First-principles data

With r2SCAN+D3(BJ), we obtain for neutral interstitial O (Oᵢ) in NaBi (P4/mmm) (Bi-rich environment, 32 atoms per supercell) (remark: doubtful: it includes the strain energy of another functional's geometry) a formation enthalpy of -2.31 eV.

Calculations on a neutral O interstitial in Al4Hf2C5 (R-3m) (33-atom cell, from the pure elements) with PW91 (remark: doubtful: it includes the strain energy of another functional's geometry) yield a formation enthalpy of -0.88 eV.

Calculations on a neutral Y vacancy (site 2 of 3) in LaY3O6 (P3m1) (30-atom cell, from the pure elements) with r2SCAN yield a formation enthalpy of 14.10 eV.

With PBE+D3(BJ), we obtain for a neutral Ga vacancy defect (v_{Ga}) (site 1 of 3) in InGa₃S₄ (P3m1) (32-site supercell, all Δμ = 0 relative to the elemental phases) a formation enthalpy of 3.38 eV.

Calculations on a neutral Si vacancy defect (v_{Si}) (next to 1 Co and 5 Pt) in CoPt₃Si₄ (Pm) (32-site supercell, all Δμ = 0 relative to the elemental phases) with r2SCAN+rVV10 (remark: doubtful: it includes the strain energy of another functional's geometry) yield a formation enthalpy of 2.02 eV.

Calculations on a neutral Te-on-S antisite defect (Te_{S}) (next to 4 Cd) in Cd₃Zn₃S₂Te₄ (P3m1) (36-site supercell, all Δμ = 0 relative to the elemental phases) with PBEsol yield a formation enthalpy of 0.49 eV.

With r2SCAN, we obtain for a neutral Te-on-Se antisite defect (Te_{Se}) (site 1 of 2) in a sheet of MoSeTe (36-site supercell, all Δμ = 0 relative to the elemental phases) a formation enthalpy of 0.49 eV.

Calculations on a neutral S vacancy (next to 1 Mo and 2 Re) in a sheet of MoReS4 (36-atom cell, from the pure elements) with PET-OMat-S (machine-learned potential) yield a formation enthalpy of 1.14 eV.

With PBEsol, we obtain for a neutral Nb-on-Ti antisite defect (Nb_{Ti}) in TiNbRu₄Al₂ (R3̄m) (32-site supercell, all Δμ = 0 relative to the elemental phases) a formation enthalpy of 0.37 eV.

Calculations on a neutral H interstitial in wurtzite AlP (P63mc) (36-atom cell, Al-rich) with AM05 (remark: doubtful: it includes the strain energy of another functional's geometry) yield a formation enthalpy of 1.95 eV.

With rev-vdW-DF2, we obtain for a neutral S vacancy in Sr2Pb2O3S (Fmm2) (32-atom cell, from the pure elements) a formation enthalpy of 3.13 eV.

With SevenNet-l3i5 (machine-learned potential), we obtain for a neutral Na vacancy defect (v_{Na}) in NaMgBO₃ (C2/c) (36-site supercell, all Δμ = 0 relative to the elemental phases) a formation enthalpy of 3.46 eV.

Calculations on a neutral Al vacancy defect (v_{Al}) in TiAl (P6̄m2) (Ti-rich environment, 36 atoms per supercell) with r2SCAN yield a formation enthalpy of 2.08 eV.

Calculations on a neutral C vacancy defect (v_{C}) (6-fold site) in rhombohedral Al₄C₃ (R3̄m) (Al-rich chemical potentials, 49 atoms per supercell, biaxial ε_∥ = +1.5% in (0001)) with r2SCAN (remark: doubtful: it includes the strain energy of another functional's geometry) yield a formation enthalpy of 2.49 eV.

Calculations on a neutral As vacancy defect (v_{As}) (5-fold site) in TaAs₂ (C2/m) (As-rich environment, 36 atoms per supercell) with PBE (remark: doubtful: it includes the strain energy of another functional's geometry) yield a formation enthalpy of 2.94 eV.

Calculations on a neutral Se vacancy defect (v_{Se}) in CuGaSSe (I2₁2₁2₁) (32-site supercell, all Δμ = 0 relative to the elemental phases) with PBE+D3(BJ) (remark: doubtful: it includes the strain energy of another functional's geometry) yield a formation enthalpy of 2.73 eV.